First-principles data

1. gaseous BMe2(OAc)⁻, doublet, anion of: (acetato)dimethylborane: ωB97X-D3(BJ) (remark: the ion is at best metastable) B-C distance (center to ligand) 1.623 Å, B-O distance (center to ligand) 1.546 Å, C-B-C angle 115 degrees, C-B-O angle 113 degrees, O-B-O angle 87 degrees
2. one Ne atom on free-standing monolayer h-BN with a four-atom hole (one N and its three neighbours) whose 6 rim atoms each carry one H: rev-vdW-DF2 on r2SCAN+rVV10 geometries (remark: r2SCAN+rVV10 missed its lab check on the few such cases measured; partly strain, at r2SCAN+rVV10's lattice constant) energy relative to the free gas (at the transition state for passing through) 0.57 eV, barrier to pass through the sheet from its physisorption well 0.61 eV
3. h-boron nitride, point defect C(i): G₀W₀@r2SCAN + r2SCAN+rVV10 relaxation energies (remark: a lower state may be missing; an unsure finite-size correction; the host's gap may be too narrow; not converged with the cell's size; not checked against measurements) transition level above valence band (+2/+1) 1.84 eV
4. aqueous [Ti(OH)(H2O)5]³⁺, octahedral, singlet: ωB97M-V/SMD//B3LYP-D4 with no outer waters HOMO energy -13.254 eV, LUMO energy (may be a diffuse state) -1.678 eV, continuum solvation energy -1977.2 kJ/mol, dipole moment (about the center of mass) 4.73 D
5. an isolated pair of neutral H and P atoms, lowest electronic state found, head-on collision, by centre-of-mass energy: scalar-relativistic ωB97M-V (remark: not checked against measurements) distance of closest approach (at 1000 eV) 0.1138 Å, distance of closest approach (at 3000 eV) 0.0518 Å
6. gas-phase silylation reaction TiI4 + SiH4 → Ti(SiH3)I3 + HI: transition-state theory with Eckart tunneling on ωB97M-V//ωB97X-D3(BJ) (remark: not checked against measurements) log10 of the rate constant in cm³ molecule⁻¹ s⁻¹ (100 °C, high-pressure limit) -37.7, log10 of the rate constant in cm³ molecule⁻¹ s⁻¹ (200 °C, high-pressure limit) -32.2, log10 of the rate constant in cm³ molecule⁻¹ s⁻¹ (300 °C, high-pressure limit) -28.5, log10 of the rate constant in cm³ molecule⁻¹ s⁻¹ (400 °C, high-pressure limit) -26.0
7. non-crystalline In–Ga–Zn oxide with [In]:[Ga]:[Zn] = 2:1:1, O atom (bonded to 3 In at 2.06 to 2.11 Å), pristine structure from quench run 7: r2SCAN with semicore states (remark: such values missed their lab check; a learned potential made the glass) quadrupole coupling C_Q of ¹⁷O 5.58 MHz
8. amorphous In-Ga-Zn oxide (In:Ga:Zn = 1:3:2), Zn atom (neighbours O at 1.99, 1.99, 1.99 and 2.01 Å; nearest metal Zn at 2.86 Å; 3.8 Å from the defect) at an O vacancy (charge +1; the missing O was bonded to 2 Ga and 1 Zn; nearest metals Ga at 1.6 Å, Ga at 1.9 Å, Zn at 2.1 Å, Zn at 3.8 Å and Ga at 3.8 Å): LAK on r2SCAN geometries (remark: not checked against measurements; a learned potential made the glass; the isotropic part lacks core polarization; this form is never the stable one in HSE06) isotropic ⁶⁷Zn hyperfine coupling 16.6 MHz, principal ⁶⁷Zn hyperfine value (smallest in size) 15.0 MHz, principal ⁶⁷Zn hyperfine value (middle in size) 15.5 MHz, principal ⁶⁷Zn hyperfine value (largest in size) 19.2 MHz
9. regular Al-O bond near the interface of Al2O3 on As-terminated In0.5Ga0.5As(001), 1.0 Å into the amorphous Al2O3 from interface 1, the upper As-terminated (001) face of In0.5Ga0.5As against Al2O3, total charge 0, reaction: Al-O + HF → Al-F + H-O: RPBE + transition-state theory with a kT/h prefactor (remark: one path at one site in one model; the bonds that change differ from those named; not checked against measurements) log10 of the zero-point-corrected forward rate per second (at 125 °C) -1.3, log10 of the zero-point-corrected forward rate per second (at 400 °C) 4.7, log10 of the zero-point-corrected reverse rate per second (at 125 °C) 3.8, log10 of the zero-point-corrected reverse rate per second (at 400 °C) 7.7
10. low quartz (silicon(IV) oxide), Zr(Si)–Vac(O) center, charge -1, spin 1/2, about C1 symmetry, nucleus: O with 1 Si at 1.58 Å and 1 Zr at 2.01 Å, 2.01 Å from the atom with the most spin: HSE06 isotropic ¹⁷O hyperfine coupling a -3.23 MHz, axial ¹⁷O hyperfine coupling b (A∥ = a + 2b) -4.65 MHz, quadrupole coupling eQVzz/h of ¹⁷O -2.45 MHz, field-gradient asymmetry η 0.20, net spin on the atom (in its Voronoi cell) 0.049 electrons, net p spin on the atom (in its PAW sphere) 0.011 electrons
11. CH4(ads) on Co(0001): RPBE//rev-vdW-DF2 (remark: the same calculation in rev-vdW-DF2 missed its lab check) adsorption energy (negative if bound) 0.06 eV
12. surface reaction CH2C_ads → CH2_ads + C_ads at the Si-terminated (10-12) surface of TaSi2: harmonic transition-state theory on rev-vdW-DF2 (remark: this method missed its lab check on barriers) log10 of the forward rate constant in s⁻¹ (200 °C) 1.5, log10 of the forward rate constant in s⁻¹ (300 °C) 3.5, log10 of the forward rate constant in s⁻¹ (400 °C) 4.9
13. one Fe atom on free-standing monolayer 1H-WS2 with two neighbouring empty S columns: r2SCAN+rVV10 (remark: this method missed its lab check) binding energy (at its deepest site, against the free atom, positive if bound) 4.08 eV, energy relative to the free atom (at the transition state for passing through) -1.75 eV, energy relative to bulk Fe (at its deepest site) 0.80 eV, energy relative to bulk Fe (at the transition state for passing through) 3.13 eV, energy relative to an adatom on the pristine sheet (at its deepest site) -2.43 eV, energy relative to an adatom on the pristine sheet (at the transition state for passing through) -0.10 eV
14. (-111)-oriented monoclinic HfO2 after surface hydroxylation (2.3 × 10¹⁴ terminal and 2.3 × 10¹⁴ bridging OH groups/cm²), F atom (bonded to N; one of 3 alike) of intact adsorbed NF3, areal coverage of 0.76 per square nanometer: r2SCAN on r2SCAN+rVV10 geometries (remark: at best metastable, as a reacted form is lower; less sure, as electrons probably drifted into a level that the hole pulls down) Bader charge of F (with the core hole, counting its charge) 0.20 e, adsorbate's gain of Bader electrons with the core hole (which overstates the charge transfer) 0.30
15. wurtzite beryllium monoxide in P6_3mc, diffusion of O-site C via O vacancies, path: the lowest for long-range travel within one plane, charge 0: HSE06 (remark: a rival form or path lies close; not checked against measurements) migration volume (positive if pressure raises the barrier) 4.0 Å³, slope of the migration barrier with tensile biaxial strain in the (001) plane -112 meV/%, slope of the migration barrier with tensile strain under uniaxial stress along [100] (minimum over orientations) -67 meV/%, slope of the migration barrier with tensile strain under uniaxial stress along [100] (maximum over orientations) -10 meV/%
16. AlMe2Cl adsorbed on hydroxylated wurtzite ZnO(0001), with 5.6 bridging OH per nm², coverage 0.92 per nm², reacted: split into AlC2H6 (on O) and Cl (on Zn), 1 Al-Cl bond opened: rev-vdW-DF2//r2SCAN+rVV10 (remark: not checked against measurements; the slab has an unscreened polarization field; counts from the monomer, though the vapour can be largely dimers; other products may be lower) reactive adsorption energy from the gas (negative if exothermic) -3.54 eV
17. an interstitial H2 molecule in amorphous In-Ga-Zn oxide (In:Ga:Zn = 5:1:6), mean over sites beside voids: DD-PBE0 (remark: a learned potential made the glass; not checked against measurements) lowest single-hop barrier (charge 0, from H2 to one H on metal and a hydroxyl) 0.44 eV, lowest single-hop barrier (charge 0, H2 moves to another place) 1.06 eV
18. substitutional W on the Ta site in amorphous Ru50Ta50, averaged over sites: r2SCAN (remark: a learned potential made the glass) Bader charge of W 0.26 e, Bader volume of W 16.6 Å³, magnetic moment of W 0.0 μB, distance from W to its nearest atom 2.59 Å
19. polar orthorhombic (Pca21) ZrO2 with Zn on 6.25% of the cation sites and compensating vacancies on 3.12% of the O sites, stress-free, one Zr30Zn2O62 SQS, monodomain, 1 = long axis, 3 = polarization direction with fluorite as the nonpolar reference: PBEsol (remark: not checked against measurements) elastic constant C44 63 GPa, elastic constant C55 65 GPa, elastic constant C66 84 GPa
20. platinum (Pt) in Fm-3m, Cd on Pt's site at the coherent twin boundary on (111): r2SCAN Bader charge of Cd (on the site nearest the fault plane) 0.75 e, distance from Cd to its nearest atom (on the site nearest the fault plane) 2.806 Å, Bader charge of Cd (far from the fault) 0.76 e, distance from Cd to its nearest atom (far from the fault) 2.797 Å, relaxation volume (far from the fault) 2.7 Å³
21. hexagonal indium mononitride, point defect F(i): HSE06 (remark: an unsure finite-size correction; a lower state may be missing; may be too deep; a charge may not be stable; a less sure level; this method missed its lab check) transition level above valence band (+1/0) 0.09 eV, transition level below conduction band (+1/0) 0.58 eV
22. dimer-reconstructed (100) face of Si0.5Ge0.5 with OH bound to each dimer's silicon atom and H to its germanium partner, alternating sides along the row, etch step (*Ge)(*GeH)(*Si)Si(OH) + HF(g) → (*GeH)(*Si)SiF(OH) + *GeH (HF breaking the Si-Ge back bond), Si site, nearest neighbors before the step: O 1.66 Å, Si 2.36 Å, Ge 2.39 Å, Ge 2.47 Å, bond broken: 2.39 Å, cell area: 1.22 nm²: HSE06-D3(BJ)//r2SCAN+rVV10 with a ωB97M-V cluster correction (remark: not checked against measurements; one random arrangement of the alloy) adsorption energy before reaction (negative if bound) -0.63 eV, reaction energy (from the separated reactants to the product) -0.76 eV
23. tetragonal (P42/nmc) Hf0.5Zr0.5O2 with Y on 18.8% of the cation sites and compensating vacancies on 4.69% of the O sites, stress-free, one quasi-random Hf13Zr13Y6O61 cell: LDA (remark: not checked against measurements; the tetragonal cell is distorted, and is tetragonal only on average; nearer to cubic than to tetragonal) mean optical permittivity 5.14
24. Mo in Im-3m, free-standing 0.67 nm thick (110) film, 3 atomic layers, with 7.1 H atoms/nm² adsorbed in an ordered layer on the top face: r2SCAN (remark: this method missed its lab check on elements' work functions) work function (mean of the top and bottom faces) 4.65 eV
25. gas-phase reaction TeHMe → TeH + Me: a collision-limit estimate on ωB97M-V//PBE0-D3(BJ) (remark: not checked against measurements; spin-orbit coupling is treated only roughly) log10 of an upper bound on the high-pressure rate constant in s⁻¹ (200 °C) -7.1, log10 of an upper bound on the high-pressure rate constant in s⁻¹ (300 °C) -3.0, log10 of an upper bound on the high-pressure rate constant in s⁻¹ (400 °C) 0.0
26. aqueous cleavage of the Si-N bond of Si(OH)3-NHSiH3 (a cluster model of silicon nitride) by NH2OH (by its O), explicit solvation by 3 further H2O, 1 mol dm⁻³ etchant, by an associative mechanism: ωB97M-V/SMD//B3LYP-D4 (remark: this method missed its lab check; the change with temperature is unreliable; ωB97M-V's Si-N barriers are far below those from measured etch rates) Gibbs energy barrier at 80 °C (largest rise from the reactants or any minimum reached first) 92.5 kJ/mol, log10 of the Eyring rate per bond in s⁻¹ (80 °C, 1 mol/L of etchant) -0.8
27. C dangling bond (backed by three Si, a C adatom over a second-layer C) with added H near the interface of SiO2 on the polar faces of 4H-SiC (model 2), 0.4 Å into the amorphous SiO2 from interface 1, the Si face (0001) of 4H-SiC against SiO2: r2SCAN (remark: one site in one model; a lower structure may be missing; the same calculation in HSE06 missed its lab check) binding energy (positive if bound) relative to a free H atom (charge 0 before and after) 4.61 eV, binding energy (positive if bound) relative to a free H atom (Fermi level at mid-gap of 4H-SiC) 3.86 eV, binding energy (positive if bound) relative to a free H atom (Fermi level at the CBM of 4H-SiC) 4.61 eV
28. SiBr2Cl2 adsorbed on Si-terminated HfSi(210) (axes b < c < a): rev-vdW-DF2 (remark: this method missed its lab check on binding energies) harmonic free energy of adsorption at 10 Pa (200 °C) 0.46 eV, harmonic free energy of adsorption at 10 Pa (300 °C) 0.71 eV, harmonic free energy of adsorption at 10 Pa (400 °C) 0.96 eV
29. B2 AlPd, (001)-oriented single crystal, current direction [100], completely diffuse boundary scattering at the surfaces: r2SCAN + a Boltzmann size-effect model (remark: not checked against measurements; its bulk resistivity comes from a calculation that missed its lab check) thin-film resistivity at 295 K (5 nm thick) 17.1 μΩ cm, thin-film resistivity at 295 K (10 nm thick) 12.7 μΩ cm, thin-film resistivity at 295 K (20 nm thick) 10.1 μΩ cm
30. NO adsorbed at the bare (101) facet of anatase-phase TiO2, non-dissociative adsorption, θ = 0.86 nm⁻²: RPBE-D3//r2SCAN+rVV10 (remark: not checked against measurements) adsorption energy (negative if bound) -0.30 eV
31. InGaZnO4 (amorphous, quench rate = 3 K/ps), O atom (of a hydroxyl; neighbours Ga at 1.96 Å (which has 5 O), In at 2.40 Å (6 O), In at 2.53 Å (4 O), In at 2.57 Å (6 O); H at 1.026 Å; 1.03 Å from the defect) at interstitial H (charge -1; as a hydroxyl; nearest metals In at 2.3 Å, Ga at 2.5 Å, In at 2.5 Å, Ga at 2.8 Å and Zn at 3.0 Å): r2SCAN ΔSCF (remark: a learned potential made the glass; metals trap two of the electrons, and in HSE06 such forms are almost never as stable as charge +1; without the cell's charged background, about 0.2 eV higher per unit of positive charge) core-level O 1s binding-energy shift (relative to its element's mean in the defect-free film) 0.72 eV
32. the gas-phase reaction BH2(OMe) → BH + MeOH: ωB97M-V//PBE0-D3(BJ) (remark: not checked against measurements) reaction enthalpy at 298 K 499.4 kJ/mol, Gibbs energy of reaction at 298 K and 1 bar 457 kJ/mol, Gibbs energy of reaction at 500 K and 1 bar 427 kJ/mol, Gibbs energy of reaction at 700 K and 1 bar 398 kJ/mol